Task: estimate the LDA result for HgPb₃S₂Se₂ [Pmm2, no. 25].
Answer: formation energy -0.41 eV/atom